crystal	case	method	remark	electron barrier (interface that the polarization points away from) [eV]	electron barrier (interface that the polarization points toward) [eV]	hole barrier (interface that the polarization points away from) [eV]	hole barrier (interface that the polarization points toward) [eV]
a shorted capacitor of wurtzite AlN (0001) between Ti-ended TiN(111) electrodes	8 cation planes thick, rock-salt TiN strained to fit the film, abrupt single-domain model, with 1 N added for each outermost cation at its top interface, polarized toward the top interface	RPBE on r2SCAN+rVV10 geometries	the same calculation in HSE06 missed its lab check	1.90	2.75	2.46	1.61
short-circuited Mo(110)/Hf$_{0.5}$Zr$_{0.5}$O$_2$(001)/Mo(110) capacitor with a polar Pca2_1 film	8 cation planes thick, ordered alloy, bcc Mo strained to fit the film, abrupt single-domain model, polarization counted from cubic fluorite, with V in place of all the outermost cations and 1/2 O added for each outermost cation at its top interface, polarized toward the top interface	PBEsol on r2SCAN+rVV10 geometries	the same calculation in HSE06 missed its lab check; sensitive to spin	1.42	1.99	2.64	2.06
shorted capacitor of polar (Pca21) ZrO2 (001) on Ti-ended TiN(111) and under Mo(110)	8 cation planes thick, rock-salt TiN and bcc Mo strained to fit the film, abrupt single-domain model, polarization counted from cubic fluorite, polarized away from the top interface	r2SCAN+rVV10	the same calculation in HSE06 missed its lab check; a band edge is near the Fermi level in r2SCAN+rVV10, so carriers may spill into the film; electrons in the film probably pin an interface's barrier	1.34	0.23	3.09	4.20
short-circuited W(110)/HfO$_2$(001)/W(110) capacitor with a polar Pca2_1 film	8 cation planes thick, bcc W strained to fit the film, abrupt single-domain model, polarization counted from cubic fluorite, with 1/2 O added and 1/2 H added for each outermost cation at its top interface, polarized toward the top interface	LDA on r2SCAN+rVV10 geometries	the same calculation in HSE06 missed its lab check	1.46	1.73	2.84	2.57